Relaxed structures from a DFT study of the reaction O-H* + AlCl3 → O-AlCl2* + HCl (first ligand exchange) on hydroxylated anatase TiO2(001), with 4.7 terminal OH per nm²

They can include metastable forms and reference structures, such as a clean host or a free molecule. Learned potentials proposed many of the starting structures, and made any amorphous part.

A slab (AlCl3H12O78Ti36), relaxed in r2SCAN+rVV10 with the first 63 atoms held:
130
Lattice="11.3252 0 0 0 11.3252 0 0 0 27.5" pbc="T T F"
H 8.209 0.358 6
H 1.219 0.565 6.51
H 5.074 3.08 6.616
O 7.602 0.597 6.709
H 11.316 2.146 6.725
O 0.296 0.587 6.818
O 3.492 0.589 6.821
H 3.692 1.567 6.768
H 7.426 2.144 6.76
O 11.254 3.138 6.788
O 4.137 3.077 6.883
O 7.269 3.125 6.881
O 0.017 5.879 7.621
O 3.733 5.895 7.627
O 7.56 5.909 7.598
O 11.28 9.149 7.622
O 3.805 9.166 7.598
O 7.571 9.197 7.658
Ti 11.31 4.165 8.206
Ti 3.755 10.856 8.22
Ti 7.536 10.867 8.233
Ti 3.772 4.221 8.28
Ti 7.527 4.213 8.252
Ti 11.322 10.812 8.269
Ti -0.001 7.499 8.414
Ti 3.772 7.538 8.405
Ti 7.549 7.511 8.417
O 5.666 11.151 8.643
O 1.909 3.917 8.657
O 9.411 4.004 8.693
O 9.453 11.131 8.65
O 5.644 4.198 8.778
O 5.663 7.532 8.775
O 9.434 7.519 8.785
O 1.884 7.566 8.78
O 1.871 10.9 8.752
O 3.765 3.738 10.233
O 7.541 3.722 10.218
O 11.323 3.737 10.187
O 7.551 11.246 10.197
O 11.315 11.25 10.237
O 3.781 11.277 10.204
O 3.774 7.502 10.328
O 7.546 7.479 10.333
O 11.324 7.494 10.337
Ti 1.874 3.714 10.639
Ti 9.431 3.734 10.633
Ti 5.655 11.305 10.639
Ti 9.438 11.298 10.65
Ti 5.659 3.75 10.664
Ti 1.887 7.501 10.727
Ti 5.658 7.518 10.728
Ti 9.437 7.509 10.728
Ti 1.89 11.271 10.658
O 1.876 1.839 11.058
O 5.665 1.846 11.059
O 9.434 1.844 11.06
O 1.883 5.615 11.093
O 5.657 5.631 11.125
O 9.435 5.617 11.103
O 1.894 9.389 11.119
O 5.66 9.404 11.093
O 9.427 9.398 11.096
O 1.868 11.284 12.649
O 5.672 11.293 12.63
O 9.433 11.292 12.637
O 1.884 3.714 12.671
O 5.655 3.723 12.691
O 9.432 3.72 12.679
O 1.886 7.503 12.685
O 5.657 7.523 12.685
O 9.434 7.512 12.68
Ti 1.873 9.405 13.038
Ti 5.668 9.418 13.028
Ti 9.433 9.414 13.031
Ti 1.859 1.849 13.094
Ti 5.68 1.854 13.095
Ti 9.431 1.865 13.1
Ti 1.874 5.596 13.11
Ti 5.671 5.608 13.118
Ti 9.436 5.604 13.121
O 3.771 9.395 13.43
O 7.547 9.379 13.431
O 11.32 9.367 13.436
O 3.769 1.783 13.513
O 7.55 1.807 13.534
O 11.313 1.81 13.535
O 0 5.586 13.546
O 3.773 5.6 13.542
O 7.544 5.594 13.55
O 1.896 5.918 15.04
O 5.648 5.93 15.048
O 9.437 5.944 15.033
O 1.888 9.456 14.993
O 5.654 9.457 14.981
O 9.433 9.467 14.985
O 1.886 1.694 15.058
O 5.651 1.699 15.057
O 9.43 1.722 15.087
Ti 3.771 9.426 15.329
Ti 3.769 1.433 15.449
Ti 7.548 9.41 15.353
Ti 11.318 9.404 15.357
Ti 7.553 1.44 15.542
Ti 11.31 1.437 15.539
Ti 3.773 6.105 15.479
Ti 7.553 6.081 15.529
Ti 11.32 6.074 15.527
O 0.006 7.797 16.144
O 3.764 7.776 16.106
O 7.541 7.804 16.144
O 0.001 11.096 16.107
O 3.779 11.115 16.071
O 7.53 11.098 16.111
H 3.786 3.521 16.939
O 0.005 5.008 16.902
O 3.781 4.952 16.913
O 7.554 5.012 16.899
O 3.769 2.486 17.03
O 0.048 2.445 17.061
O 7.477 2.453 17.059
H 0.003 4.024 17.072
H 7.545 4.027 17.062
H 0.506 2.042 17.825
H 6.984 2.088 17.822
H 3.628 5.167 17.848
Al 3.7 1.962 18.762
Cl 1.988 0.702 18.941
Cl 5.533 0.935 19.131
Cl 3.488 3.793 19.828

A slab (AlCl3H12O78Ti36), relaxed in r2SCAN+rVV10 with the first 63 atoms held:
130
Lattice="11.3252 0 0 0 11.3252 0 0 0 27.5" pbc="T T F"
H 8.209 0.358 6
H 1.219 0.565 6.51
H 5.074 3.08 6.616
O 7.602 0.597 6.709
H 11.316 2.146 6.725
O 0.296 0.587 6.818
O 3.492 0.589 6.821
H 3.692 1.567 6.768
H 7.426 2.144 6.76
O 11.254 3.138 6.788
O 4.137 3.077 6.883
O 7.269 3.125 6.881
O 0.017 5.879 7.621
O 3.733 5.895 7.627
O 7.56 5.909 7.598
O 11.28 9.149 7.622
O 3.805 9.166 7.598
O 7.571 9.197 7.658
Ti 11.31 4.165 8.206
Ti 3.755 10.856 8.22
Ti 7.536 10.867 8.233
Ti 3.772 4.221 8.28
Ti 7.527 4.213 8.252
Ti 11.322 10.812 8.269
Ti -0.001 7.499 8.414
Ti 3.772 7.538 8.405
Ti 7.549 7.511 8.417
O 5.666 11.151 8.643
O 1.909 3.917 8.657
O 9.411 4.004 8.693
O 9.453 11.131 8.65
O 5.644 4.198 8.778
O 5.663 7.532 8.775
O 9.434 7.519 8.785
O 1.884 7.566 8.78
O 1.871 10.9 8.752
O 3.765 3.738 10.233
O 7.541 3.722 10.218
O 11.323 3.737 10.187
O 7.551 11.246 10.197
O 11.315 11.25 10.237
O 3.781 11.277 10.204
O 3.774 7.502 10.328
O 7.546 7.479 10.333
O 11.324 7.494 10.337
Ti 1.874 3.714 10.639
Ti 9.431 3.734 10.633
Ti 5.655 11.305 10.639
Ti 9.438 11.298 10.65
Ti 5.659 3.75 10.664
Ti 1.887 7.501 10.727
Ti 5.658 7.518 10.728
Ti 9.437 7.509 10.728
Ti 1.89 11.271 10.658
O 1.876 1.839 11.058
O 5.665 1.846 11.059
O 9.434 1.844 11.06
O 1.883 5.615 11.093
O 5.657 5.631 11.125
O 9.435 5.617 11.103
O 1.894 9.389 11.119
O 5.66 9.404 11.093
O 9.427 9.398 11.096
O 5.637 11.295 12.623
O 9.413 11.298 12.632
O 1.868 3.722 12.665
O 5.664 3.728 12.697
O 9.443 3.726 12.681
O 1.904 7.495 12.69
O 5.669 7.525 12.687
O 9.417 7.51 12.692
O 1.907 11.289 12.655
Ti 1.906 9.407 13.027
Ti 5.654 9.418 13.026
Ti 9.405 9.421 13.015
Ti 5.639 1.846 13.104
Ti 1.871 1.854 13.104
Ti 9.421 1.861 13.105
Ti 1.909 5.591 13.112
Ti 5.673 5.606 13.12
Ti 9.432 5.6 13.118
O 3.778 9.392 13.432
O 7.532 9.436 13.421
O 11.319 9.404 13.361
O 3.75 1.831 13.533
O 7.537 1.814 13.538
O 11.316 1.783 13.517
O 0.003 5.649 13.545
O 7.565 5.639 13.545
O 3.788 5.626 13.552
O 5.625 1.576 15.037
O 1.878 9.383 14.971
O 5.656 9.431 14.994
O 9.428 9.452 14.953
O 1.863 1.745 15.095
O 9.439 1.745 15.076
O 1.892 5.717 15.074
O 9.44 5.717 15.113
O 5.695 5.874 15.068
Ti 11.315 9.373 15.233
Ti 7.542 9.436 15.345
Ti 3.77 9.386 15.352
Ti 3.764 1.409 15.528
Ti 7.527 1.431 15.526
Ti 11.318 1.481 15.516
Ti 0.036 5.914 15.507
Ti 3.795 6.043 15.549
Ti 7.552 6.077 15.54
O 11.262 7.664 15.843
H 10.128 3.76 15.944
O 0.008 11.095 15.925
O 11.084 3.846 16.101
O 3.752 7.761 16.131
O 7.615 7.766 16.098
O 3.689 11.055 16.115
O 7.574 11.051 16.147
O 7.43 2.484 16.906
O 3.811 2.458 17.006
H 7.352 3.47 17.033
H 3.95 4.034 17.042
O 3.88 5.025 16.956
O 7.525 5.045 17.041
O 11.268 1.856 17.436
H 3.199 2.404 17.773
H 8.17 5.068 17.773
Cl 0.608 5.844 17.888
Al 0.078 3.61 17.99
H 0.069 1.135 18.06
Cl 9.568 3.843 19.09
Cl 1.803 3.121 19.247

A slab (AlCl3H12O78Ti36), relaxed in r2SCAN+rVV10 with the first 63 atoms held:
130
Lattice="11.3252 0 0 0 11.3252 0 0 0 27.5" pbc="T T F"
H 8.209 0.358 6
H 1.219 0.565 6.51
H 5.074 3.08 6.616
O 7.602 0.597 6.709
H 11.316 2.146 6.725
O 0.296 0.587 6.818
O 3.492 0.589 6.821
H 3.692 1.567 6.768
H 7.426 2.144 6.76
O 11.254 3.138 6.788
O 4.137 3.077 6.883
O 7.269 3.125 6.881
O 0.017 5.879 7.621
O 3.733 5.895 7.627
O 7.56 5.909 7.598
O 11.28 9.149 7.622
O 3.805 9.166 7.598
O 7.571 9.197 7.658
Ti 11.31 4.165 8.206
Ti 3.755 10.856 8.22
Ti 7.536 10.867 8.233
Ti 3.772 4.221 8.28
Ti 7.527 4.213 8.252
Ti 11.322 10.812 8.269
Ti -0.001 7.499 8.414
Ti 3.772 7.538 8.405
Ti 7.549 7.511 8.417
O 5.666 11.151 8.643
O 1.909 3.917 8.657
O 9.411 4.004 8.693
O 9.453 11.131 8.65
O 5.644 4.198 8.778
O 5.663 7.532 8.775
O 9.434 7.519 8.785
O 1.884 7.566 8.78
O 1.871 10.9 8.752
O 3.765 3.738 10.233
O 7.541 3.722 10.218
O 11.323 3.737 10.187
O 7.551 11.246 10.197
O 11.315 11.25 10.237
O 3.781 11.277 10.204
O 3.774 7.502 10.328
O 7.546 7.479 10.333
O 11.324 7.494 10.337
Ti 1.874 3.714 10.639
Ti 9.431 3.734 10.633
Ti 5.655 11.305 10.639
Ti 9.438 11.298 10.65
Ti 5.659 3.75 10.664
Ti 1.887 7.501 10.727
Ti 5.658 7.518 10.728
Ti 9.437 7.509 10.728
Ti 1.89 11.271 10.658
O 1.876 1.839 11.058
O 5.665 1.846 11.059
O 9.434 1.844 11.06
O 1.883 5.615 11.093
O 5.657 5.631 11.125
O 9.435 5.617 11.103
O 1.894 9.389 11.119
O 5.66 9.404 11.093
O 9.427 9.398 11.096
O 5.657 11.289 12.61
O 9.414 11.3 12.634
O 1.872 3.729 12.664
O 5.667 3.734 12.697
O 9.439 3.734 12.68
O 1.908 7.497 12.693
O 5.654 7.52 12.693
O 9.413 7.508 12.693
O 1.905 11.292 12.652
Ti 1.909 9.412 13.026
Ti 5.655 9.414 13.027
Ti 9.403 9.424 13.015
Ti 5.662 1.832 13.099
Ti 1.883 1.855 13.106
Ti 9.441 1.862 13.108
Ti 1.902 5.591 13.111
Ti 5.657 5.595 13.12
Ti 9.417 5.599 13.117
O 3.78 9.446 13.433
O 7.531 9.444 13.422
O 11.319 9.429 13.355
O 3.765 1.848 13.523
O 7.56 1.838 13.531
O 11.322 1.806 13.518
O 11.322 5.657 13.539
O 3.779 5.642 13.559
O 7.542 5.66 13.561
O 5.659 1.441 14.979
O 1.879 9.369 14.969
O 5.656 9.374 14.995
O 9.427 9.423 14.952
O 1.871 1.718 15.07
O 9.454 1.729 15.087
O 1.889 5.678 15.094
O 9.427 5.688 15.116
O 5.658 5.77 15.122
Ti 11.314 9.39 15.223
Ti 7.542 9.408 15.347
Ti 3.77 9.397 15.353
Ti 3.783 1.395 15.503
Ti 7.536 1.396 15.508
Ti 0.012 1.497 15.531
Ti 0.017 5.914 15.491
Ti 3.781 6.021 15.564
Ti 7.539 6.039 15.557
O 11.268 7.661 15.789
O 0.007 11.101 15.925
H 10.129 3.769 15.985
O 11.091 3.825 16.115
O 3.724 7.704 16.1
O 7.601 7.726 16.098
O 3.711 11.005 16.141
O 7.587 11.013 16.147
O 3.926 2.453 16.866
O 7.385 2.465 16.866
H 3.923 3.436 17.043
H 7.332 3.449 17.02
O 3.763 5.001 17.079
O 7.541 5.016 17.066
O 0.123 1.857 17.455
H 8.195 5.014 17.79
H 3.156 5.1 17.83
Cl 0.431 5.921 17.899
Al 0.114 3.613 18.004
H 0.377 1.152 18.057
Cl 9.566 3.715 19.062
Cl 1.876 3.401 19.236

A slab (AlCl3H12O78Ti36), relaxed in r2SCAN+rVV10 with the first 63 atoms held:
130
Lattice="11.3252 0 0 0 11.3252 0 0 0 27.5" pbc="T T F"
H 8.209 0.358 6
H 1.219 0.565 6.51
H 5.074 3.08 6.616
O 7.602 0.597 6.709
H 11.316 2.146 6.725
O 0.296 0.587 6.818
O 3.492 0.589 6.821
H 3.692 1.567 6.768
H 7.426 2.144 6.76
O 11.254 3.138 6.788
O 4.137 3.077 6.883
O 7.269 3.125 6.881
O 0.017 5.879 7.621
O 3.733 5.895 7.627
O 7.56 5.909 7.598
O 11.28 9.149 7.622
O 3.805 9.166 7.598
O 7.571 9.197 7.658
Ti 11.31 4.165 8.206
Ti 3.755 10.856 8.22
Ti 7.536 10.867 8.233
Ti 3.772 4.221 8.28
Ti 7.527 4.213 8.252
Ti 11.322 10.812 8.269
Ti -0.001 7.499 8.414
Ti 3.772 7.538 8.405
Ti 7.549 7.511 8.417
O 9.453 11.131 8.65
O 5.666 11.151 8.643
O 1.91 3.917 8.657
O 9.411 4.004 8.693
O 5.644 4.198 8.778
O 5.663 7.532 8.775
O 9.434 7.519 8.785
O 1.884 7.566 8.78
O 1.871 10.9 8.752
O 3.765 3.738 10.233
O 7.541 3.722 10.218
O 11.323 3.737 10.187
O 7.551 11.246 10.197
O 11.315 11.25 10.237
O 3.781 11.277 10.204
O 3.774 7.502 10.328
O 7.546 7.479 10.333
O 11.324 7.494 10.337
Ti 1.874 3.714 10.639
Ti 9.431 3.734 10.633
Ti 5.655 11.305 10.639
Ti 9.438 11.298 10.65
Ti 5.659 3.75 10.664
Ti 1.887 7.501 10.727
Ti 5.658 7.518 10.728
Ti 9.437 7.51 10.728
Ti 1.89 11.271 10.658
O 1.876 1.839 11.058
O 5.665 1.846 11.06
O 9.434 1.844 11.06
O 1.883 5.615 11.093
O 5.657 5.632 11.125
O 9.435 5.617 11.103
O 1.894 9.389 11.119
O 5.66 9.404 11.093
O 9.427 9.398 11.096
O 5.675 11.294 12.629
O 9.432 11.293 12.637
O 1.883 3.714 12.67
O 5.655 3.723 12.692
O 9.433 3.72 12.679
O 1.886 7.502 12.685
O 5.658 7.524 12.685
O 9.434 7.512 12.681
O 1.873 11.284 12.65
Ti 1.874 9.404 13.038
Ti 5.67 9.419 13.028
Ti 9.434 9.415 13.031
Ti 1.86 1.849 13.094
Ti 5.681 1.855 13.096
Ti 9.434 1.865 13.101
Ti 1.871 5.596 13.11
Ti 5.669 5.61 13.118
Ti 9.433 5.603 13.121
O 3.773 9.395 13.429
O 7.548 9.374 13.433
O 11.32 9.369 13.435
O 3.772 1.78 13.514
O 7.553 1.811 13.537
O 11.316 1.806 13.533
O 3.77 5.603 13.54
O 11.323 5.586 13.546
O 7.541 5.592 13.551
O 1.893 5.913 15.04
O 5.645 5.937 15.046
O 9.432 5.94 15.034
O 1.889 9.445 14.991
O 5.656 9.47 14.983
O 9.434 9.469 14.985
O 1.889 1.705 15.058
O 5.654 1.692 15.06
O 9.437 1.723 15.089
Ti 3.774 9.426 15.327
Ti 7.549 9.411 15.354
Ti 11.319 9.405 15.356
Ti 3.771 1.435 15.452
Ti 7.557 1.441 15.541
Ti 11.314 1.439 15.542
Ti 3.767 6.106 15.477
Ti 7.549 6.081 15.529
Ti 11.315 6.074 15.527
O 0 7.797 16.142
O 3.776 7.777 16.104
O 7.54 7.805 16.143
O 0.016 11.097 16.109
O 3.759 11.116 16.071
O 7.542 11.1 16.11
H 3.747 3.522 16.935
O 3.76 4.952 16.909
O 7.534 5.013 16.902
O 11.315 5.006 16.898
O 3.767 2.488 17.033
O 0.064 2.448 17.062
O 7.488 2.451 17.063
H 0 4.02 17.063
H 7.534 4.029 17.072
H 7.03 2.049 17.827
H 0.556 2.083 17.826
H 3.938 5.16 17.842
Al 3.841 1.986 18.772
Cl 5.548 0.721 18.958
Cl 1.999 0.988 19.175
Cl 4.072 3.827 19.818

A slab (H12O78Ti36), relaxed in r2SCAN+rVV10 with the first 63 atoms held:
126
Lattice="11.3252 0 0 0 11.3252 0 0 0 27.5" pbc="T T F"
H 8.209 0.358 6
H 1.219 0.565 6.51
H 5.074 3.08 6.616
O 7.602 0.597 6.709
H 11.316 2.146 6.725
O 0.296 0.587 6.818
O 3.492 0.589 6.821
H 3.692 1.567 6.768
H 7.426 2.144 6.76
O 11.254 3.138 6.788
O 4.137 3.077 6.883
O 7.269 3.125 6.881
O 0.017 5.879 7.621
O 3.733 5.895 7.627
O 7.56 5.909 7.598
O 11.28 9.149 7.622
O 3.805 9.166 7.598
O 7.571 9.197 7.658
Ti 11.31 4.165 8.206
Ti 3.755 10.856 8.22
Ti 7.536 10.867 8.233
Ti 3.772 4.221 8.28
Ti 7.527 4.213 8.252
Ti 11.322 10.812 8.269
Ti -0.001 7.499 8.414
Ti 3.772 7.538 8.405
Ti 7.549 7.511 8.417
O 9.453 11.131 8.65
O 5.666 11.151 8.643
O 1.91 3.917 8.657
O 9.411 4.004 8.693
O 5.644 4.198 8.778
O 5.663 7.532 8.775
O 9.434 7.519 8.785
O 1.884 7.566 8.78
O 1.871 10.9 8.752
O 3.765 3.738 10.233
O 7.541 3.722 10.218
O 11.323 3.737 10.187
O 7.551 11.246 10.197
O 11.315 11.25 10.237
O 3.781 11.277 10.204
O 3.774 7.502 10.328
O 7.546 7.479 10.333
O 11.324 7.494 10.337
Ti 1.874 3.714 10.639
Ti 9.431 3.734 10.633
Ti 5.655 11.305 10.639
Ti 9.438 11.298 10.65
Ti 5.659 3.75 10.664
Ti 1.887 7.501 10.727
Ti 5.658 7.518 10.728
Ti 9.437 7.51 10.728
Ti 1.89 11.271 10.658
O 1.876 1.839 11.058
O 5.665 1.846 11.06
O 9.434 1.844 11.06
O 1.883 5.615 11.093
O 5.657 5.632 11.125
O 9.435 5.617 11.103
O 1.894 9.389 11.119
O 5.66 9.404 11.093
O 9.427 9.398 11.096
O 1.88 11.285 12.642
O 5.66 11.295 12.621
O 9.432 11.297 12.638
O 1.87 3.714 12.674
O 5.665 3.722 12.694
O 9.432 3.724 12.678
O 1.892 7.502 12.69
O 5.649 7.524 12.69
O 9.432 7.514 12.68
Ti 1.881 9.4 13.037
Ti 5.659 9.415 13.027
Ti 9.432 9.416 13.027
Ti 1.883 1.839 13.096
Ti 5.658 1.845 13.096
Ti 9.433 1.872 13.088
Ti 1.875 5.59 13.115
Ti 5.664 5.602 13.124
Ti 9.433 5.611 13.122
O 3.771 9.424 13.43
O 7.544 9.395 13.422
O 11.321 9.385 13.424
O 3.769 1.83 13.528
O 7.559 1.802 13.53
O 11.305 1.8 13.53
O 3.77 5.604 13.547
O 11.323 5.601 13.549
O 7.541 5.608 13.554
O 1.873 1.594 15.038
O 5.666 1.584 15.035
O 9.433 5.944 15.036
O 1.884 9.44 14.989
O 9.432 9.437 14.975
O 5.657 9.455 14.98
O 9.432 1.76 15.12
O 1.893 5.875 15.058
O 5.645 5.894 15.066
Ti 3.772 9.439 15.341
Ti 7.546 9.413 15.342
Ti 11.319 9.407 15.343
Ti 3.769 1.42 15.507
Ti 7.554 1.424 15.501
Ti 11.311 1.422 15.502
Ti 3.768 6.1 15.502
Ti 7.551 6.094 15.535
Ti 11.315 6.086 15.533
O 0.01 7.799 16.146
O 3.771 7.768 16.111
O 7.53 7.807 16.147
O 7.565 11.083 16.115
O 11.303 11.08 16.111
O 3.767 11.059 16.152
O 3.776 2.479 16.928
O 11.282 5.057 16.947
O 0.193 2.494 16.993
O 7.335 2.503 16.985
H 3.77 3.473 17.018
H 7.575 4.074 17.032
H 11.288 4.065 17.032
O 3.767 5.043 17.019
O 7.581 5.067 16.952
H 1.042 2.398 17.447
H 6.478 2.415 17.425
H 3.813 5.461 17.885

A slab (AlCl2H11O78Ti36), relaxed in r2SCAN+rVV10 with the first 63 atoms held:
128
Lattice="11.3252 0 0 0 11.3252 0 0 0 27.5" pbc="T T F"
H 8.209 0.358 6
H 1.219 0.565 6.51
H 5.074 3.08 6.616
O 7.602 0.597 6.709
H 11.316 2.146 6.725
O 0.296 0.587 6.818
O 3.492 0.589 6.821
H 3.692 1.567 6.768
H 7.426 2.144 6.76
O 11.254 3.138 6.788
O 4.137 3.077 6.883
O 7.269 3.125 6.881
O 0.017 5.879 7.621
O 3.733 5.895 7.627
O 7.56 5.909 7.598
O 11.28 9.149 7.622
O 3.805 9.166 7.598
O 7.571 9.197 7.658
Ti 11.31 4.165 8.206
Ti 3.755 10.856 8.22
Ti 7.536 10.867 8.233
Ti 3.772 4.221 8.28
Ti 7.527 4.213 8.252
Ti 11.322 10.812 8.269
Ti -0.001 7.499 8.414
Ti 3.772 7.538 8.405
Ti 7.549 7.511 8.417
O 5.666 11.151 8.643
O 1.909 3.917 8.657
O 9.411 4.004 8.693
O 9.453 11.131 8.65
O 5.644 4.198 8.778
O 5.663 7.532 8.775
O 9.434 7.519 8.785
O 1.884 7.566 8.78
O 1.871 10.9 8.752
O 3.765 3.738 10.233
O 7.541 3.722 10.218
O 11.323 3.737 10.187
O 7.551 11.246 10.197
O 11.315 11.25 10.237
O 3.781 11.277 10.204
O 3.774 7.502 10.328
O 7.546 7.479 10.333
O 11.324 7.494 10.337
Ti 1.874 3.714 10.639
Ti 9.431 3.734 10.633
Ti 5.655 11.305 10.639
Ti 9.438 11.298 10.65
Ti 5.659 3.75 10.664
Ti 1.887 7.501 10.727
Ti 5.658 7.518 10.728
Ti 9.437 7.509 10.728
Ti 1.89 11.271 10.658
O 1.876 1.839 11.058
O 5.665 1.846 11.059
O 9.434 1.844 11.06
O 1.883 5.615 11.093
O 5.657 5.631 11.125
O 9.435 5.617 11.103
O 1.894 9.389 11.119
O 5.66 9.404 11.093
O 9.427 9.398 11.096
O 1.902 11.282 12.63
O 5.67 11.295 12.625
O 9.43 11.295 12.632
O 1.883 3.726 12.67
O 5.649 3.738 12.69
O 9.441 3.738 12.685
O 1.888 7.497 12.701
O 5.638 7.518 12.694
O 9.431 7.519 12.671
Ti 1.892 9.401 13.04
Ti 5.657 9.419 13.031
Ti 9.435 9.417 13.027
Ti 1.9 1.825 13.1
Ti 5.671 1.847 13.101
Ti 9.452 1.856 13.107
Ti 1.876 5.572 13.11
Ti 5.635 5.599 13.121
Ti 9.406 5.604 13.092
O 3.775 9.448 13.434
O 7.547 9.423 13.425
O 11.324 9.457 13.424
O 0.011 1.862 13.521
O 3.794 1.86 13.53
O 7.564 1.859 13.529
O 7.52 5.638 13.535
O 11.323 5.664 13.543
O 3.738 5.644 13.583
O 1.908 1.432 14.989
O 5.694 1.533 15.029
O 9.449 1.571 15.047
O 9.426 5.946 15
O 9.437 9.337 14.977
O 1.885 9.385 14.986
O 5.663 9.362 14.981
O 5.642 5.766 15.112
O 1.828 5.657 15.171
Ti 7.549 9.376 15.342
Ti 11.323 9.402 15.338
Ti 3.774 9.381 15.356
Ti 0.035 1.38 15.502
Ti 3.791 1.353 15.506
Ti 7.561 1.372 15.499
Ti 11.299 6.038 15.488
Ti 7.531 6.063 15.514
Ti 3.763 6.009 15.563
O 0.044 7.692 16.065
O 3.719 7.691 16.104
O 7.527 7.744 16.141
O 7.587 11.024 16.121
O 3.803 10.975 16.168
O 11.298 10.998 16.151
O 0.178 2.497 16.824
O 3.786 2.429 16.867
O 7.817 5.024 16.935
O 7.559 2.469 16.959
H 3.863 3.418 16.997
H 7.628 4.043 16.992
O 3.8 4.975 17.065
H 9.683 5.138 17.121
O 10.67 5.068 17.088
H 8.117 2.306 17.743
H 3.142 5.04 17.784
Al 11.228 3.66 18.072
Cl 1.608 4.295 19.169
Cl 9.608 3.054 19.315

A slab (AlCl2H11O78Ti36), relaxed in r2SCAN+rVV10 with the first 63 atoms held:
128
Lattice="11.3252 0 0 0 11.3252 0 0 0 27.5" pbc="T T F"
H 8.209 0.358 6
H 1.219 0.565 6.51
H 5.074 3.08 6.616
O 7.602 0.597 6.709
H 11.316 2.146 6.725
O 0.296 0.587 6.818
O 3.492 0.589 6.821
H 3.692 1.567 6.768
H 7.426 2.144 6.76
O 11.254 3.138 6.788
O 4.137 3.077 6.883
O 7.269 3.125 6.881
O 0.017 5.879 7.621
O 3.733 5.895 7.627
O 7.56 5.909 7.598
O 11.28 9.149 7.622
O 3.805 9.166 7.598
O 7.571 9.197 7.658
Ti 11.31 4.165 8.206
Ti 3.755 10.856 8.22
Ti 7.536 10.867 8.233
Ti 3.772 4.221 8.28
Ti 7.527 4.213 8.252
Ti 11.322 10.812 8.269
Ti -0.001 7.499 8.414
Ti 3.772 7.538 8.405
Ti 7.549 7.511 8.417
O 5.666 11.151 8.643
O 1.909 3.917 8.657
O 9.411 4.004 8.693
O 9.453 11.131 8.65
O 5.644 4.198 8.778
O 5.663 7.532 8.775
O 9.434 7.519 8.785
O 1.884 7.566 8.78
O 1.871 10.9 8.752
O 3.765 3.738 10.233
O 7.541 3.722 10.218
O 11.323 3.737 10.187
O 7.551 11.246 10.197
O 11.315 11.25 10.237
O 3.781 11.277 10.204
O 3.774 7.502 10.328
O 7.546 7.479 10.333
O 11.324 7.494 10.337
Ti 1.874 3.714 10.639
Ti 9.431 3.734 10.633
Ti 5.655 11.305 10.639
Ti 9.438 11.298 10.65
Ti 5.659 3.75 10.664
Ti 1.887 7.501 10.727
Ti 5.658 7.518 10.728
Ti 9.437 7.509 10.728
Ti 1.89 11.271 10.658
O 1.876 1.839 11.058
O 5.665 1.846 11.059
O 9.434 1.844 11.06
O 1.883 5.615 11.093
O 5.657 5.631 11.125
O 9.435 5.617 11.103
O 1.894 9.389 11.119
O 5.66 9.404 11.093
O 9.427 9.398 11.096
O 5.651 11.287 12.606
O 9.433 11.298 12.641
O 1.864 3.713 12.67
O 5.667 3.716 12.697
O 9.436 3.72 12.679
O 1.898 7.503 12.688
O 5.654 7.52 12.693
O 9.441 7.515 12.672
O 1.865 11.293 12.652
Ti 1.881 9.406 13.04
Ti 5.658 9.411 13.028
Ti 9.438 9.419 13.027
Ti 5.627 1.835 13.073
Ti 1.855 1.853 13.1
Ti 9.422 1.876 13.098
Ti 1.896 5.597 13.116
Ti 5.679 5.599 13.13
Ti 9.451 5.616 13.119
O 3.771 9.411 13.431
O 7.546 9.377 13.42
O 11.322 9.375 13.428
O 3.743 1.82 13.512
O 7.546 1.782 13.528
O 0.016 5.59 13.549
O 7.558 5.587 13.546
O 11.287 1.8 13.563
O 3.787 5.587 13.552
O 5.647 1.487 14.972
O 1.915 5.924 15.049
O 9.455 6.026 15.012
O 9.433 9.449 14.973
O 1.884 9.471 14.99
O 5.662 9.511 14.977
O 1.866 1.717 15.084
O 9.377 1.811 15.147
O 5.671 5.899 15.077
Ti 3.773 9.448 15.347
Ti 7.547 9.422 15.335
Ti 11.319 9.435 15.35
Ti 3.754 1.42 15.493
Ti 7.52 1.438 15.475
Ti 11.311 1.471 15.548
Ti 0.014 6.125 15.52
Ti 3.782 6.109 15.513
Ti 7.583 6.105 15.524
O 3.81 7.793 16.11
O 7.522 7.826 16.139
O 7.603 11.122 16.086
O 11.268 11.122 16.109
O 0.021 7.838 16.155
O 3.738 11.077 16.153
O 4.067 2.495 16.881
O 7.724 5.032 16.882
O 0.01 5.078 16.907
O 0.019 2.521 17.037
O 6.875 2.455 17.03
H 3.86 3.473 16.966
H 0.089 4.088 17.013
O 3.77 5.033 16.99
H 5.883 2.401 17.05
H 10.687 2.446 17.758
H 4.33 5.188 17.773
Al 7.439 3.817 18.075
Cl 9.137 3.121 19.149
Cl 5.818 4.375 19.337
